Computed values

* LaF3(0001), reaction La(CH3CN)* + 3 F* → La vacancy + LaF3(CH3CN)(g) at a top La atom (originally bonded to 9 F), 1.33 nm² surface cell: HSE06-D3(BJ)//r²SCAN+rVV10 (remark: not checked against measurements) desorption energy (E_des) of the etch product 5.63 eV
* α-cristobalite SiO2(101) surface with 4.9 single silanol groups per nm², O atom (in Br2HHfO; bonded to H and Hf; donating an H bond to O) of the adsorbed product of the step O-HfBr3* + H2O → O-HfBr2(OH)* + HBr (earlier: HfBr4 binds at O-H and loses Br as HBr), 0.61 nm⁻² coverage: r²SCAN+rVV10 (remark: the product may have lower forms) O–H bond length 0.97 angstrom, O–Hf bond length 1.90 angstrom, H···acceptor distance of the hydrogen bond donated to O 1.92 angstrom, vertical offset Δz from the highest non-H atom of the pre-adsorption surface 1.6 angstrom
* gas-phase bond fission of WO2I2 yielding WO2I + I: r²SCAN-D4//ωB97X-D3(BJ) (remark: not checked against measurements) bond dissociation energy (BDE) at 0 K 3.34 eV
* (Zn, Si)-codoped w-GaN with Zn on 16.7% and Si on 16.7% of cation sites, 0 GPa, one Ga32Zn8Si8N48 quasirandom supercell, lowest of the unconstrained ferroelectric switching paths found, 48 formula units: HSE06 on r²SCAN+rVV10 geometries calculated electronic band gap (at the transition state) 2.7 eV
* gas-phase reaction LaCl2(OtBu) → LaCl2 + OtBu: PBE0-D3(BJ) (remark: not checked against measurements) bond dissociation enthalpy at 298 K 481.2 kJ mol⁻¹, reaction entropy change at 298 K, 1 bar 164 J/(mol K)
* initially clean TiN(100) after adsorption of 1.4 Cl atoms per nm², removal of one surface atom as TiCl(g), 0.71 nm² surface cell: rev-vdW-DF2//r²SCAN+rVV10 (remark: not checked against measurements; an upper bound) lowest removal energy found among the sites, with any ligands supplied by the surface 8.17 eV
* the reaction CH2CH* → CH2C* + H* on Al/Ni-terminated NiAl(110): harmonic transition-state theory on rev-vdW-DF2 (remark: this method missed its lab check on barriers) log10(kf/s⁻¹) at 200 °C 8.8, log10(kf/s⁻¹) at 300 °C 9.6, log10(kf/s⁻¹) at 400 °C 10.2, 300 °C reverse rate constant per site at unit coverages, log10(k/s⁻¹) 8.0
* amorphous Si3N4 with 4.3 NH2 and 4.3 NH per nm², (dimethylamino)dimethyl(3,3,3-trifluoropropyl)silane adsorbed, 1.16 nm² cell: r²SCAN+rVV10 (remark: not checked against measurements; one patch of a glass that a learned potential made; the slab has a lower form) molecular ΔE_ads (negative for binding) -0.90 eV
* W (tungsten) (No. 229), vacancy-trapped chlorine, equilibrated vacancies, P_Cl2 = 1 bar, provided no compound phase forms: PBEsol on rescaled r²SCAN geometries (remark: not checked against measurements) log10 of the chlorine solubility (atoms per host atom) at 100 °C -55.6, log10 of the chlorine solubility (atoms per host atom) at 400 °C -32.4, log10 of the chlorine solubility (atoms per host atom) at 800 °C -21.5
* tetragonal (P42/nmc) ZrO2 with Sm on 6.25% of the cation sites and compensating vacancies on 1.56% of the O sites, stress-free, one quasi-random Zr30Sm2O63 cell: HSE06 hybrid DFT (remark: not checked against measurements) minimum pseudocubic lattice parameter 5.099 angstrom, intermediate pseudo-cubic cell parameter 5.109 angstrom, length of the longest pseudocubic cell edge 5.191 angstrom
* SnO2 (P42/mnm) with F on 1.04% of the O sites (5.7×10²⁰ cm⁻³), periodic array of neutral dopants, at the undoped r2SCAN lattice, no spin-orbit coupling: r2SCAN meta-GGA (remark: the same calculation in HSE06 missed its lab check) calculated ΔEg (undoped host, same electron density, jellium background) -0.003 eV, absorption-edge blueshift for the pristine host with as many added electrons and a uniform compensating background 1.026 eV, m*e,opt of the undoped host at matched carrier density with jellium compensation 0.344 m0, unscreened plasma energy ħω_p of the undoped host at the same electron density in jellium 1.52 eV
* reaction Ru(acac)3(g) + 9 H2O(g) → Ru(s) + 15 CO(g) + 39/2 H2(g), acac: acetylacetonate: ωB97M-V with measured sublimation enthalpies (remark: this method missed its lab check) reaction enthalpy at 298 K 16.96 eV
* rupture of the Si–Cl bond in SiH3-Cl on reaction with F⁻ in aqueous medium, associative pathway, 3 additional explicit waters, etchant concentration 1 mol/L: DLPNO-CCSD(T)/CBS//B3LYP-D4 plus ωB97M-V/SMD solvation (remark: this method missed its lab check; no saddle was found, so a constrained structure stands in for it; in ωB97M-V/SMD it lies below a neighboring minimum, so is no barrier from that side) Gibbs free energy of the first transition state (Si-F bond formation) relative to the separated reactants at 25 °C 29.8 kJ mol⁻¹
* a parallel bilayer of WS2 in AbA BcB stacking, under a vertical pressure of 4 GPa, sites lettered from the bottom, anions in capitals: optB86b-vdW (remark: not checked against measurements) calculated electronic band gap 1.2 eV
* amorphous HfO2 with 6.7 OH per nm², reaction C5H9O2* + H* → tBuCOOH at a full inhibitor layer of pivalic acid (bound by tBuCOOH + OH* → C5H9O2* + H2O; 3.3 per nm²), 1.19 nm² cell: transition-state theory on optB88-vdW//r²SCAN+rVV10 (remark: r2SCAN+rVV10 missed its lab check on layers' densities and losses; from a constrained structure, not a true saddle; one patch of a glass that a learned potential made; with estimated vibrations) activation energy of the forward reaction from the local Arrhenius slope at 250 °C 0.83 eV, log10 of the first-order rate constant of the forward reaction in s⁻¹ at 250 °C 5.5
* the reaction AlH3I* → AlH2I* + H* on Al-terminated γ-TiAl(110): r²SCAN+rVV10//rev-vdW-DF2 (remark: the same calculation in rev-vdW-DF2 missed its lab check; a bond is so stretched that an adsorbate may be little more than its pieces; the slab's lower magnetic state isn't used) transition-state energy relative to the adsorbed reactant 0.13 eV
* amorphous In-Ga-Zn oxide (In:Ga:Zn = 5:1:3), In atom (bonded to 6 O; 3.02 Å from the defect) at interstitial H (charge +1; as a hydroxyl; nearest metals In at 2.5 Å, In at 2.5 Å, In at 3.0 Å, In at 3.0 Å and In at 3.0 Å): r2SCAN meta-GGA (remark: such values missed their lab check, which had only other elements; a learned potential made the glass) QCC C_Q for In-115 -138 MHz, asymmetry ηQ of the quadrupole coupling tensor 0.58
* antipolar Pbca phase of Hf0.5Zr0.5O2 with 6.25% Ce substitution on the cation sublattice, coherent with the (001) plane of the polar phase at -1% biaxial strain, in its own most stable orientation, one SQS supercell (Hf15Zr15Ce2O64): r2SCAN meta-GGA (remark: not checked against measurements) calculated electronic band gap (counting any defect levels) 2.5 eV
* gas-phase reaction CoCp(C2H4)(CO) → CoCp(C2H4) + CO: a collision-limit estimate on r²SCAN-D4//PBE0-D3(BJ) (remark: not checked against measurements) log10 k∞ (s⁻¹), upper bound, 200 °C -0.5, log10 k∞ (s⁻¹), upper bound, 300 °C 2.9, log10 k∞ (s⁻¹), upper bound, 400 °C 5.2
* polar orthorhombic Hf0.5Zr0.5O2 (Pca2_1) (101) surface, polar axis c, bare, lowest termination found, mean of both sides, with O²⁻ added on the polarization's positive face and O²⁻ taken off on its negative one: r²SCAN+rVV10 (remark: not checked against measurements) surface energy 2.07 J/m²
* otherwise H-covered Ge(110), reaction BH3(g) → BH2* + H* (dissociative adsorption) at two bonded surface atoms (bare Ge and bare Ge), 1.36 nm² cell: transition-state theory on HSE06-D3(BJ)//r²SCAN+rVV10 with a ωB97M-V cluster correction (remark: r2SCAN+rVV10 missed its lab check on barriers) base-10 logarithm of the rate constant (s⁻¹) at 300 °C, with the start of the path as the reference state 10.6, base-10 logarithm of the rate constant (s⁻¹) at 400 °C, with the start of the path as the reference state 10.8, base-10 logarithm of the rate constant (s⁻¹) at 500 °C, with the start of the path as the reference state 11.0
* bare α-Al2O3(0001), C atom (in C3H5O2; bonded to 2 H and 2 C) of reacted EtCOOH (split into C3H5O2 (on Al) and H (on O)), coverage 0.73 per nm²: r²SCAN+rVV10 (remark: other products may be lower) C–H bond length 1.09 angstrom, shortest C–C bond length 1.50 angstrom, maximum bond distance r_max(C–C) 1.52 angstrom, vertical offset Δz from the highest non-H atom of the pre-adsorption surface 4.4 angstrom
* beta-gallium(III) oxide (No. 12), lithium-on-gallium substitution next to hydrogen in an interstitial position, charge -1, at a 4-fold site of Ga, Cs symmetry, local vibrational mode: the highest of 2, mainly a stretch of O-H: r2SCAN meta-GGA wave number within the harmonic approximation 3666 cm⁻¹, wavenumber ν̃ in the harmonic approximation for ²H on the defect's H site 2668 cm⁻¹, harmonic wavenumber after ¹⁶O → ¹⁸O isotopic substitution of one oxygen atom 0.97 Å from the defect's hydrogen 3655 cm⁻¹
* a 3-atom Rh cluster on bare Si(100), with buckled dimers (p(2×2)), lowest form found, including any reaction with the surface: r²SCAN+rVV10 (remark: this method missed its lab check; an atom lies within the surface; it reacts with the surface, and a lower structure may well be missing) binding energy per atom relative to isolated adatoms (positive = bound) 0.77 eV, E_form per atom (vs. bulk metal) -0.30 eV, energy released per atom on forming the adsorbed cluster from free gas-phase atoms (positive if exothermic) 6.09 eV
* bare Ru(0001) vs. a-Ta2O5 (4.7 OH/nm²), initial uptake of bis(2,4-dimethylpentadienyl)ruthenium with no inhibitor, P_prec = 10 Pa: transition-state theory on rev-vdW-DF2//r²SCAN+rVV10 (no better than guessing on published processes) (remark: this method missed its lab check on sticking probabilities; first steps on ideal surfaces, not a film's selectivity; one patch of a glass that a learned potential made; the slab has a lower form; this approach missed its lab check on selectivity; uptake on Ru(0001) may be too high; uptake on Ta2O5 may be too high) log10 of the ratio of the uptake rate on Ru(0001) to that on Ta2O5 at 150 °C 1.6, log10 of the ratio of the uptake rate on Ru(0001) to that on Ta2O5 at 250 °C 1.1, log10 of the ratio of the uptake rate on Ru(0001) to that on Ta2O5 at 350 °C 0.9
* isolated neutral As–Nb diatomic system, lowest-energy state found, with respect to the isolated atoms: scalar-relativistic Hartree-Fock (remark: not checked against measurements) two-body interaction energy at 0.3 Å separation 8580.5 eV, two-body interaction energy at 0.35 Å separation 5781.2 eV, two-body interaction energy at 0.4 Å separation 3999.3 eV, two-body interaction energy at 0.45 Å separation 2880.7 eV, two-body interaction energy at 0.5 Å separation 2135.8 eV, two-body interaction energy at 0.6 Å separation 1128.6 eV
* dissociation of an isolated WH4 molecule into WH3 and H⁻ upon capture of a free electron: B2GP-PLYP-D3(BJ)//ωB97X-D3(BJ) (remark: not checked against measurements) thermochemical threshold at 0 K 2.38 eV
* the reaction Ti(N(CH3)2)Cl2* → TiCl2* + N(CH3)2* on Si-terminated C54-TiSi2(111): r²SCAN+rVV10//rev-vdW-DF2 (remark: the same calculation in rev-vdW-DF2 missed its lab check) transition-state energy relative to the adsorbed reactant 0.40 eV
* gas-phase reaction MoO2Br2 + Si(OOH)(OSiH3)3 → MoO(OOSi(OSiH3)3)(OH)Br2, second reactant: a molecular model of a hydroperoxide; surface modeled: silica: ωB97X-D3(BJ) (remark: another of the model's groups binds in the highest saddle, which may lie too low) activation entropy at 298 K and 1 bar relative to the separated reactants on the singlet surface -215.3 J/(mol K), zero-point energy correction to the activation enthalpy from separated reactants (singlet pathway) -6.4 kJ mol⁻¹
* RuCl3(OH)(g) dissociating to RuCl3(g) and OH(g): ωB97M-V//ωB97X-D3(BJ) (remark: not checked against measurements) bond dissociation energy (BDE) at 0 K 2.59 eV
* H interstitial in amorphous In-Ga-Zn-O (In:Ga:Zn = 2:2:1), charge -1, with H bonded to In at 1.98 Å, Ga at 2.11 Å, In at 2.17 Å, and 2.36 Å from the nearest O: r2SCAN meta-GGA (remark: a learned potential made the glass; this method's wavenumbers just missed their lab check) highest hydrogen mode frequency, harmonic 1074 cm⁻¹, Bader net charge on hydrogen -0.50 e
* vapor-phase ligand metathesis of TaF5 with TiCl4 giving TaClF4 and TiCl3F: ωB97X-D3(BJ) newly formed Ta–Cl bond distance in product 1 2.27 angstrom, BO_Mayer(Ta–Cl) of the new bond in product 1 1.19, charge on Ta in the first product from Hirshfeld population analysis 0.93 e, new Ti–F bond length in the second product 1.73 angstrom, Mayer bond order of the second product's new titanium–fluorine bond 1.03, Hirshfeld charge on Ti in the second product 0.52 e